crystal & space group & method & result \\
\hline
AuBrRb$_{2}$ & R3m & PET-OMat-S (machine-learned potential) & arithmetic mean of the Voigt and Reuss shear moduli 5.34 GPa; VRH Young's modulus 13.61 GPa; C$_{11}$ 15.02 GPa; C$_{12}$ 7.18 GPa; C$_{13}$ 6.11 GPa; C$_{33}$ 22.62 GPa \\
AsBaLi & P-6m2 & GGA-PBEsol & arithmetic mean of the Voigt and Reuss shear moduli 24.53 GPa; VRH Young's modulus 60.41 GPa; C$_{11}$ 78.24 GPa; C$_{12}$ 22.47 GPa; C$_{13}$ 13.97 GPa \\
Hg$_{3}$Mg$_{3}$Se$_{7}$Zn & R3 & PET-OMat-S (machine-learned potential) & arithmetic mean of the Voigt and Reuss shear moduli 16.52 GPa; VRH Young's modulus 44.12 GPa; C$_{11}$ 71.51 GPa; C$_{12}$ 33.55 GPa; C$_{13}$ 28.87 GPa; C$_{33}$ 76.26 GPa \\
Sn4SiGe5 & R3m & PET-OMAD-S (machine-learned potential) & arithmetic mean of the Voigt and Reuss shear moduli 23.67 GPa; VRH Young's modulus 61.62 GPa; C$_{11}$ 83.95 GPa; C$_{12}$ 33.47 GPa; C$_{13}$ 33.17 GPa; C$_{33}$ 100.4 GPa \\
AuGaS$_{4}$Sn & I-4 & PET-OMAD-S (machine-learned potential) & arithmetic mean of the Voigt and Reuss shear moduli 17.83 GPa; VRH Young's modulus 45.91 GPa; C$_{11}$ 49.02 GPa; C$_{12}$ 23.75 GPa; C$_{13}$ 31.44 GPa; C$_{33}$ 57.46 GPa \\
MgGeN2 & P3m1 & r2SCAN meta-GGA & arithmetic mean of the Voigt and Reuss shear moduli 79.38 GPa; VRH Young's modulus 201.5 GPa; C$_{11}$ 271.2 GPa; C$_{12}$ 100.2 GPa; C$_{13}$ 68.62 GPa \\
AuC$_{4}$Cs$_{3}$N$_{4}$ & R3c & GGA-PBEsol & arithmetic mean of the Voigt and Reuss shear moduli 2.93 GPa; VRH Young's modulus 8.09 GPa; C$_{11}$ 13.44 GPa; C$_{12}$ 7.31 GPa; C$_{13}$ 12.09 GPa \\
RbSbTe$_{2}$ & R-3m & PET-OMat-S (machine-learned potential) & arithmetic mean of the Voigt and Reuss shear moduli 13.55 GPa; VRH Young's modulus 34.33 GPa; C$_{11}$ 45.26 GPa; C$_{12}$ 11.23 GPa; C$_{13}$ 17.33 GPa; C$_{33}$ 38.87 GPa \\
PdNi2Zn & P4/mmm & MACE-MPA-0 (machine-learned potential) & arithmetic mean of the Voigt and Reuss shear moduli 61.47 GPa; VRH Young's modulus 162.2 GPa; C$_{11}$ 195.1 GPa; C$_{12}$ 136.7 GPa; C$_{13}$ 123.2 GPa; C$_{33}$ 192.8 GPa \\
Cs3Rb5S4 & Pm & GGA-PBEsol & arithmetic mean of the Voigt and Reuss shear moduli 4.40 GPa; VRH Young's modulus 12.01 GPa; ν$_{H}$ 0.363; v$_{L}$ (polycrystal) 2.369 km s⁻¹; aggregate shear-wave velocity V$_{S}$ 1.098 km s⁻¹ \\
ordered In$_{0.5}$Al$_{0.5}$Te & I4/mcm & PET-OMAD-S (machine-learned potential) & arithmetic mean of the Voigt and Reuss shear moduli 16.35 GPa; VRH Young's modulus 40.65 GPa; ν$_{H}$ 0.243; v$_{L}$ (polycrystal) 2.907 km s⁻¹; aggregate shear-wave velocity V$_{S}$ 1.693 km s⁻¹; Debye characteristic temperature from elastic data 182.2 K \\
Cl$_{6}$GeNa$_{2}$Zn & R3 & PET-OMAD-S (machine-learned potential) & arithmetic mean of the Voigt and Reuss shear moduli 6.13 GPa; VRH Young's modulus 16.11 GPa; C$_{11}$ 27.86 GPa; C$_{12}$ 12.91 GPa; C$_{13}$ 9.61 GPa; C$_{33}$ 16.05 GPa \\
Ti$_{4}$WZn$_{3}$ & P4/mmm & PET-OMat-S (machine-learned potential) & arithmetic mean of the Voigt and Reuss shear moduli 49.72 GPa; VRH Young's modulus 130.9 GPa; C$_{11}$ 162.5 GPa; C$_{12}$ 111.0 GPa; C$_{13}$ 96.87 GPa; C$_{33}$ 140.6 GPa \\
AlAsBiGa & P3m1 & GGA-PBEsol & arithmetic mean of the Voigt and Reuss shear moduli 25.22 GPa; VRH Young's modulus 65.17 GPa; C$_{11}$ 86.01 GPa; C$_{12}$ 38.24 GPa; C$_{13}$ 28.74 GPa; C$_{33}$ 107.5 GPa \\
H$_{6}$KLuRu & F-43m & GGA-PBEsol & arithmetic mean of the Voigt and Reuss shear moduli 32.15 GPa; VRH Young's modulus 82.83 GPa; C$_{11}$ 126.5 GPa; C$_{12}$ 34.41 GPa; C$_{44}$ 25.19 GPa \\
Hf$_{2}$N$_{2}$Se & Immm & GGA-PBEsol & arithmetic mean of the Voigt and Reuss shear moduli 63.25 GPa; VRH Young's modulus 164.4 GPa; ν$_{H}$ 0.300; v$_{L}$ (polycrystal) 4.955 km s⁻¹; aggregate shear-wave velocity V$_{S}$ 2.649 km s⁻¹ \\
CdPb$_{3}$S$_{2}$Se$_{2}$ & Pmm2 & PET-OMAD-S (machine-learned potential) & arithmetic mean of the Voigt and Reuss shear moduli 24.20 GPa; VRH Young's modulus 63.35 GPa; ν$_{H}$ 0.309; v$_{L}$ (polycrystal) 3.355 km s⁻¹; aggregate shear-wave velocity V$_{S}$ 1.764 km s⁻¹; Debye characteristic temperature from elastic data 199.5 K \\
Ba2AlNbO6 & Fm-3m & Hartree-Fock & arithmetic mean of the Voigt and Reuss shear moduli 96.63 GPa; VRH Young's modulus 246.8 GPa; ν$_{H}$ 0.277; v$_{L}$ (polycrystal) 7.020 km s⁻¹; aggregate shear-wave velocity V$_{S}$ 3.899 km s⁻¹ \\
AuInNi$_{2}$ & I-4m2 & PET-OMat-S (machine-learned potential) & arithmetic mean of the Voigt and Reuss shear moduli 27.54 GPa; VRH Young's modulus 77.44 GPa; C$_{11}$ 156.7 GPa; C$_{12}$ 141.6 GPa; C$_{13}$ 116.6 GPa; C$_{33}$ 171.8 GPa \\
Al$_{3}$Cl$_{4}$InO$_{4}$ & Fmm2 & HSE06+D3(BJ) & arithmetic mean of the Voigt and Reuss shear moduli 33.33 GPa; VRH Young's modulus 82.19 GPa; ω$_{max}$(Γ) of the simulation cell 817.6 cm⁻¹; energy relative to the composition-weighted average of InOCl and AlOCl in their Pmmn forms 38.61 meV/atom; ν$_{H}$ 0.233 \\
Ti4MgC2P & #187 & PET-OMat-S (machine-learned potential) & arithmetic mean of the Voigt and Reuss shear moduli 61.73 GPa; VRH Young's modulus 156.3 GPa; C$_{11}$ 226.8 GPa; C$_{12}$ 65.57 GPa; C$_{13}$ 55.93 GPa; C$_{33}$ 197.0 GPa \\
AsCuGeP & R3m & PET-OMat-S (machine-learned potential) & arithmetic mean of the Voigt and Reuss shear moduli 25.41 GPa; VRH Young's modulus 68.12 GPa; C$_{11}$ 111.8 GPa; C$_{12}$ 65.02 GPa; C$_{13}$ 40.45 GPa; C$_{33}$ 124.4 GPa \\
Cu2HgCl3I & P1 & GGA-PBEsol & arithmetic mean of the Voigt and Reuss shear moduli 7.61 GPa; VRH Young's modulus 20.42 GPa; ω$_{max}$(Γ) of the simulation cell 247.9 cm⁻¹; ν$_{H}$ 0.342; v$_{L}$ (polycrystal) 2.476 km s⁻¹; aggregate shear-wave velocity V$_{S}$ 1.212 km s⁻¹ \\
BrClH$_{2}$O$_{2}$SnSr & Cm & GGA-PBEsol & arithmetic mean of the Voigt and Reuss shear moduli 13.51 GPa; VRH Young's modulus 34.90 GPa; ν$_{H}$ 0.291; v$_{L}$ (polycrystal) 3.309 km s⁻¹; aggregate shear-wave velocity V$_{S}$ 1.795 km s⁻¹ \\